Calculated properties

transition-state theory on r²SCAN+rVV10 gives the reaction Ru(dmbd)(CO)3 → Ru(dmbd)(CO)2* + CO (Ru(dmbd)(CO)3 = tricarbonyl(2,3-dimethylbutadiene)ruthenium) at a full inhibitor layer of acetic acid (bound by AcOH + OH* → C2H3O2* + H2O; 3.4 per nm²), less one molecule per cell, on amorphous SiO2 with 4.1 OH per nm² (1.45 nm² cell, gas at 10 Pa) (remark: not checked against measurements; one patch of a glass that a learned potential made; the slab has a lower form; with estimated vibrations) a log₁₀ of the Arrhenius prefactor for the surface reaction starting from the adsorbed state, in s⁻¹, at 250 °C of 12.7 and a log k (base 10, k in s⁻¹) for the surface reaction from the adsorbed state at 250 °C of -4.0. B2GP-PLYP-D3(BJ)//ωB97X-D3(BJ) predicts that the gas-phase dissociation SiMe2Et → SiMe2 + C2H5 (remark: not checked against measurements) has a bond strength (BDE, 0 K) of 2.52 eV. rev-vdW-DF2 gives solid In2(C5H9O2)2(Et)4 (C5H9O2 has SMILES [O-]CC1CCCO1) (molecular crystal, SG P21/c, 4 f.u./primitive cell, hypothetical packing modeled on the Al analog) an In-O bond length (avg.) of 2.342 Å, an In-C bond length (avg.) of 2.186 Å, a closest approach of carbon and hydrogen atoms in different molecules of 2.69 Å, a minimum intermolecular H–H distance of 2.19 Å, a minimum intermolecular C–C distance of 3.59 Å and a closest approach of indium and carbon atoms in different molecules of 4.27 Å. PBEsol on HSE06 geometries predicts that the La-H pair (La$_{\mathrm{Hf}}$–H$_{\mathrm{i}}$) in monoclinic HfO$_2$ (charge +1, spin 1/2, about C1 symmetry, nucleus: Hf with 7 O at 2.00 to 2.32 Å, 2.1 Å from the atom with the most spin) (remark: the isotropic part lacks core polarization) has an isotropic hyperfine coupling constant of ¹⁷⁷Hf of -15.2 MHz and an axial part (A∥ − A$_{iso}$)/2 of the ¹⁷⁷Hf hyperfine tensor of -1.06 MHz. r²SCAN+rVV10 gives polar orthorhombic (Pca21) ZrO2 with Ba on 3.12% of the cation sites and compensating vacancies on 1.56% of the O sites (clamped to the polar phase's (111) plane at +2% biaxial strain, in its own lowest orientation, one quasi-random Zr31BaO63 cell) a CN_eff(Ba) of 7.0, a mean interatomic distance from Ba to its bonded neighbors of 2.614 Å, a CN_eff(Zr) of 6.5, a mean interatomic distance from Zr to its bonded neighbors of 2.150 Å, a CN_eff(O) of 3.3 and a mean interatomic distance from O to its bonded neighbors of 2.151 Å. rev-vdW-DF2 gives the reaction SiH4(g) → Si(s) + 2 H2(g) (remark: not checked against measurements) a reaction energy from total electronic energies of -0.24 eV, a free energy of reaction, ΔG$_r$, at 200 °C and a partial pressure of 1 bar for each gas of -0.74 eV, a free energy of reaction, ΔG$_r$, at 300 °C and a partial pressure of 1 bar for each gas of -0.84 eV and a free energy of reaction, ΔG$_r$, at 400 °C and a partial pressure of 1 bar for each gas of -0.94 eV. r²SCAN predicts that a substitutional nitrogen impurity (N_O) in an amorphous oxide of In and Zn in the atomic ratio 5:1 (O site, originally CN = 4 with r(Zn–O) = 1.97, 2.01 Å and r(In–O) = 2.16, 2.18 Å) (remark: a learned potential made the glass; not checked against measurements, and a related check on crystals missed; a single hole may be bound too weakly; one site in one model; in a larger cell the conduction band may take its electrons) has a (+/0) defect level below the bottom of the conduction band of 0.39 eV and a (+/0) defect level above the top of the valence band of 0.35 eV. transition-state theory on rev-vdW-DF2//r²SCAN+rVV10 predicts that the reaction SiHCl3(g) → SiHCl2* + Cl* (dissociative adsorption) at the two atoms of one dimer (bare Si and bare Si) on H-terminated Si(001)-(2×1) apart from the reaction site, with one As atom in the nearest equivalent top-layer site not bonded to the reaction site (no As–H bond, A = 2.36 nm²) (remark: r2SCAN+rVV10 missed its lab check on barriers) has a log10 r (r in s⁻¹ per free site), from the gas phase at 1 Torr and 400 °C of 2.0, a log10 r (r in s⁻¹ per free site), from the gas phase at 1 Torr and 600 °C of 1.9, a log10 r (r in s⁻¹ per free site), from the gas phase at 1 Torr and 800 °C of 1.8, a log10 r (r in s⁻¹ per free site), from the gas phase at 1 Torr and 1000 °C of 1.8, a log10 k$_{ads}$→TS (k in s⁻¹) at 400 °C of 10.4 and a log10 k$_{ads}$→TS (k in s⁻¹) at 600 °C of 10.7. PBEsol + Boltzmann transport with a constant mean free path gives LiPtIn$_2$ (Fm$\bar{3}$m, No. 225) (geometry optimized at the r²SCAN level) (remark: not checked against measurements) a three-axis average of the transverse orbital MR at a field-mean free path product of 100 T nm of 1.1 %, a three-axis average of the transverse orbital MR at a field-mean free path product of 1000 T nm of 28 %, an orbital magnetoresistance with field parallel to current (average of three axes, B times mean free path = 100 T nm) of 1.0 % and an orbital magnetoresistance with field parallel to current (average of three axes, B times mean free path = 1000 T nm) of 21 %. r²SCAN predicts that the Li-H pair (Li$_{\mathrm{Zn}}$–H$_{\mathrm{i}}$) in InGaZnO$_4$ (P2/m, No. 10) (Ga and Zn ordered in rows, charge 0, C1 symmetry, local vibrational mode: the highest of 3, mainly a stretch of O-H) has a proportion of the vibrational mode's kinetic energy localised on the hydrogen of the defect of 0.94 and a mode kinetic energy fraction on O at 1.00 Å from the defect's H of 0.06. r²SCAN+rVV10 gives an Ir adatom on Cu(111) (unreacted with the surface) (remark: this method missed its lab check) a −E$_{ads}$, relative to the free atom (positive for stable adsorption) of 4.19 eV. GGA-PBEsol predicts that randomly placed interstitial N atoms in TiSi$_2$ (Fddd, No. 70) (c = 2.9/100 per lattice site) has a typical N–N nearest-neighbor distance of 4.68 Å, a typical nearest-neighbor distance from N to Ti of 1.91 Å, a typical nearest-neighbor distance from N to Si of 1.74 Å, a typical Ti–Ti nearest-neighbor distance of 3.16 Å, a typical nearest-neighbor distance from Ti to Si of 2.53 Å and a typical Si–Si nearest-neighbor distance of 2.52 Å. GGA-PBEsol gives a 3-atom Ti cluster on a single sheet of h-BN (unreacted with the surface) (remark: the same calculation in r2SCAN+rVV10 missed its lab check) an energy of the heaped or upright form less the flat-lying form of 1.60 eV. B2GP-PLYP-D3(BJ)//ωB97X-D3(BJ) gives the gas-phase reaction e + Fe(CO)$_2$ → CO⁺ + Fe(CO) + 2e (remark: not checked against measurements; spin-contaminated; a ground state's spin is unsure) a thermochemical onset at 0 K of 15.93 eV. PBE0-D3(BJ) gives gaseous ReO3(NEt2) a molecular dipole moment of 5.53 D, a HOMO eigenvalue of -7.70 eV, a theoretical E$_{gap}$ (HOMO-LUMO) of 5.23 eV, a zero-point energy (ZPE) of 392.0 kJ mol⁻¹, a standard molar entropy S°_m(298 K) of 451 J/(mol K) and a harmonic wavenumber of the strongest infrared band of 1005 cm⁻¹. rev-vdW-DF2 gives zincblende CoN (remark: has imaginary modes) an ω$_{max}$ (no LO–TO splitting) of 637 cm⁻¹, a ZPE of 0.068 eV atom⁻¹ and a lattice vibrational entropy at T = 298 K per mol of formula units of 43.5 J/(mol K). r²SCAN predicts that an O atom (bonded to 4 Zn; 3.02 Å from the defect) at an O vacancy (charge +2; the missing O was bonded to 4 Zn; nearest metals Zn at 2.4 Å, Zn at 2.5 Å, Zn at 2.5 Å, Zn at 2.6 Å and Zn at 2.8 Å) in non-crystalline In-Zn oxide of metal composition In:Zn = 1:3 (remark: such values missed their lab check; a learned potential made the glass) has a C_Q(¹⁷O) of 1.03 MHz and a η (EFG) of 0.42. r²SCAN predicts that a Zn atom (bonded to 4 O; 2.28 Å from the defect) at interstitial H (charge -1; as a hydroxyl; nearest metals Zn at 2.3 Å, Ga at 2.5 Å, Ga at 2.5 Å, Zn at 2.6 Å and Zn at 2.8 Å) in amorphous phase of In-Ga-Zn-O with 2:1:2 cation stoichiometry (remark: not checked against measurements; a learned potential made the glass; metals trap two of the electrons, and in HSE06 such forms are almost never as stable as charge +1; without the cell's charged background, about 0.2 eV higher per unit of positive charge; with the core hole its sign may differ) has an initial-state contribution to the Zn 1s binding energy shift from the average over Zn atoms in the defect-free film of -0.02 eV and a defect-induced initial-state shift in the Zn 1s binding energy of the same atom of -0.05 eV. LAK on r²SCAN geometries gives an O atom (bonded to 2 In, 1 Ga and 1 Zn; 3.17 Å from the defect) at interstitial H (charge +1; as a hydroxyl; nearest metals Ga at 2.6 Å, Zn at 2.6 Å, Ga at 2.6 Å, Ga at 2.9 Å and Ga at 3.3 Å) in amorphous phase of In-Ga-Zn-O with 2:3:1 cation stoichiometry (remark: such values missed their lab check; a learned potential made the glass) a C_Q(¹⁷O) of -2.86 MHz. r²SCAN on HSE06 geometries gives a Zn atom occupying a Ga lattice site (ZnGa) in wurtzite GaN (P6$_3$mc, No. 186) (charge 0, spin 1/2, about Cs symmetry, nucleus: Zn with 4 N at 1.98 to 2.15 Å, part of the defect, 2.15 Å from the atom with the most spin) a quadrupole coupling constant of ⁶⁷Zn of 31.0 MHz and a spin-up minus spin-down electron count in the atom's Voronoi cell of 0.032 electrons. RPBE gives interstitial C at the asymmetric 52.2° grain boundary (3 -4 0)/(2 -11 10) (Σ75) in CsCl-type NiAl (site ranked 98 of 108 from the most stable by a learned potential, 0.81 solute atoms per nm²) (remark: not checked against measurements; may depend on the cell's size) an E$_{seg}$ (vs. most stable site in bulk NiAl, negative = bound) of 0.00 eV. rev-vdW-DF2 on r²SCAN+rVV10 geometries gives the reaction Si-N + H2 → Si-H + H-N of one molecule with one Si-N bond in Si$_2$N$_2$O with an amorphous structure (one typical 1.73 Å Si–N bond, bonded neighbours: 1 O and 3 N for the target Si, 3 Si for the outgoing N, whose back-bonds lie at 86° and 119° to the bond) (remark: not checked against measurements; a learned potential made the glass) an insertion energy of the intact molecule from the gas phase to a site beside the bond in the empty glass of 0.88 eV. ωB97M-V/SMD//B3LYP-D4 gives the aqueous reaction of H$_3$PO$_4$ with Si(NH$_2$)F$_2$–N(SiH$_3$)$_2$ (a molecular model of silicon nitride) to cleave the Si–N linkage (extra explicit waters: 3, etchant: 1 M, mechanism: associative) (remark: this method missed its lab check; ωB97M-V's Si-N barriers are far below those from measured etch rates) a Gibbs free energy barrier at 25 °C (largest rise from the reactants or any preceding minimum) of 37.8 kJ mol⁻¹, a decadic logarithm of the Eyring–Polanyi rate per bond in s⁻¹ at 25 °C with etchant at 1 mol dm⁻³ of 6.2 and a decimal logarithm of the second-order Eyring rate coefficient per bond in dm³ mol⁻¹ s⁻¹ at 25 °C and infinite dilution of 6.2. HISS gives V_O–N complex near the a-HfO$_2$/a-InGa$_3$Zn$_2$O$_8$ interface (depth in a-InGa$_3$Zn$_2$O$_8$ = 6.3 Å, relative to interface 1) (remark: one site in one model; shallow levels aren't counted) a q(E$_F$ = E$_{VBM}$), a-InGa$_3$Zn$_2$O$_8$ of 1 e and a most stable charge state when E$_F$ lies at the CBM of a-InGa$_3$Zn$_2$O$_8$ of -1 e. HSE predicts that an O vacancy near the interface of Al2O3 on GaN(0001) (1.7 Å into the amorphous Al2O3 from interface 2, the N face, (000-1), of GaN against Al2O3, at a site bonded to 3 Al, Fermi level at the VBM of GaN, against O2 molecules) (remark: one site in one model; a lower structure may be missing; not checked against measurements) has a ΔE$_f$, charge state +2 of 1.53 eV. ωB97M-V/SMD//B3LYP-D4 predicts that the aqueous cleavage of the Si-O bond of SiF3-OSi(CH3)3 (a cluster model of a silylated oxide or low-k film) by water (associative pathway in pure water, 3 extra explicit H2O) (remark: this method missed its lab check) has an electronic energy of the reactant complex relative to the isolated reactants of -23.7 kJ mol⁻¹, an electronic energy of the first transition state relative to the separated reactants (2 Si-O bonds form) of 14.6 kJ/mol, an E$_{el}$(INT1, adduct) − E$_{el}$(separated reactants) of -39.3 kJ mol⁻¹, an E$_{elec}$(TS2, Si–O breaking and H transfer) − E$_{elec}$(separated reactants) of -4.9 kJ mol⁻¹, a ΔE$_{elec}$ of INT2 (adduct) vs. separated reactants of -37.1 kJ mol⁻¹ and an electronic energy of the third saddle point (H transfer) relative to the separated-reactant limit of -20.5 kJ mol⁻¹. r²SCAN + T-matrix and Boltzmann transport predicts that a Sn atom occupying a Ga lattice site (SnGa) in GaSb-I (q = +1, without phonon-carrier scattering) (remark: this method missed its lab check on dopants that give free carriers; the defect's scattering is probably a little low) has a κ$_L$ at 300 K with 1 × 10¹⁷ defects/cm³ of 36.2 W/m·K, a phononic thermal conductivity at 300 K with 1 × 10¹⁸ defects per cubic centimeter of 36.1 W/m·K, a κ$_{lat}$(300 K) at a defect concentration of 1×10¹⁹ cm⁻³ of 35.2 W/m·K, a κ$_{ph}$ (T = 300 K, N$_{def}$ = 1 × 10²⁰ cm⁻³) of 29.0 W/m·K and a phononic thermal conductivity at 300 K with 1 × 10²¹ defects per cubic centimetre of 15.3 W/m·K. r²SCAN gives TiP (P63/mmc) an a-axis lattice constant of 3.498 Å and a lattice parameter c of 11.681 Å. When it is measured, a = 3.487 Å (room-temperature form, similar to NiAs). ωB97M-V//PBE0-D3(BJ) gives the gas-phase reaction ZrBr4 + NH3 → ZrBr3(NH2) + HBr (remark: not checked against measurements) an enthalpy of reaction at 298 K of 73.0 kJ mol⁻¹, a reaction Gibbs free energy at 298 K and 1 bar of 62 kJ mol⁻¹, a reaction Gibbs free energy at 500 K and 1 bar of 54 kJ mol⁻¹ and a reaction Gibbs free energy at 700 K and 1 bar of 44 kJ mol⁻¹. B2GP-PLYP-D3(BJ)//ωB97X-D3(BJ) predicts that the gas-phase dissociation AlH(SiH3) → AlH + SiH3 (remark: not checked against measurements) has a bond strength (BDE, 0 K) of 1.55 eV. r²SCAN + Landauer transport predicts that Cu solute at the Ir Σ5(210)[001] STGB (fcc) (substituted for Ir, areal solute concentration 3.03 atoms/nm²) (remark: this method missed its lab check on pure metals' clean boundaries; may not be converged) has a solute-induced increase in specific grain boundary resistance of 0.284 fΩ m², a specific resistance of 0.739 fΩ m², a ⟨R⟩, average electron reflection probability of 60.2 % and a conductance per area from the Landauer formula of 0.8143 ×10¹⁵ S/m². binary-encounter-Bethe (BEB) theory on Hartree-Fock orbitals with an ωB97M-V threshold predicts that gaseous GeHMeCl2 (name: dichloro(methyl)germane) (remark: not checked against measurements) has a Maxwellian-averaged ionization rate coefficient at an electron temperature of 2 eV of 1.8e-16 m³/s, a Maxwellian-averaged ionization rate coefficient at an electron temperature of 3 eV of 1.9e-15 m³/s, a Maxwellian-averaged ionization rate coefficient at an electron temperature of 5 eV of 1.5e-14 m³/s and a Maxwellian-averaged ionization rate coefficient at an electron temperature of 10 eV of 8.3e-14 m³/s.